First-principles data

Crystal; Space group; Theory; Remark; Largest single-site spin moment (m_max) [μ_B]
tetragonal Ca2FeO6Ta; I4/m; DFT-PBE; not the ground state; 4.002